First-principles data

At the BEEF-vdW level, WMo2Se2Te4 in P3m1 shows a ΔEf of -0.29 eV per atom.
At the r2SCAN+SOC level, Y3ScGeBiSe2 in Pm shows a ΔEf of -1.53 eV per atom.
At the r2SCAN level, Al3GaS4Te2 in Cm shows a ΔEf of -0.86 eV per atom.
At the r2SCAN+rVV10 level, MoRu3Si2 in P4/mmm shows a ΔEf of -0.48 eV per atom.
According to TM, NbTe4 in P4/mcc has a ΔEf of -0.41 eV per atom.
According to RPA@r2SCAN, NiCu6Ge in P-6m2 has a ΔEf of 0.01 eV per atom.
According to SevenNet-l3i5 (machine-learned potential), Nd2MnIr4As3 in P-4m2 (remark: doubtful: it relaxed to a cell whose proportions differ from the given one's by over 8%) has a ΔEf of -0.71 eV per atom.
According to BLYP, BaAg2SnSe4 in P-42c (remark: doubtful: it includes the strain energy of another functional's geometry) has a ΔEf of -0.64 eV per atom.
At the LDA level, V3MoC4 in Imma (remark: doubtful: it includes the strain energy of another functional's geometry) shows a ΔEf of -0.36 eV per atom.
According to LDA, CrTa4NbGe6 in P2/m (remark: doubtful: it includes the strain energy of another functional's geometry) has a ΔEf of 0.11 eV per atom.
At the vdW-DF-cx level, CuAlSe2 in R3m shows a ΔEf of -0.48 eV per atom.
According to HSE06, PdNi2In in I-4m2 (remark: doubtful: it includes the strain energy of another functional's geometry) has a ΔEf of -0.20 eV per atom.
At the PBEsol level, BeCdO2 in I-42d shows a ΔEf of -1.87 eV per atom.
According to PET-OMat-S (machine-learned potential), Cr2TiNbN4 in Cm has a ΔEf of -0.90 eV per atom.
At the LAK level, TiV2C2 in Immm (remark: doubtful: it includes the strain energy of another functional's geometry) shows a ΔEf of -0.70 eV per atom.
At the r2SCAN level, Gd3Cd7 in Cmmm shows a ΔEf of -0.26 eV per atom.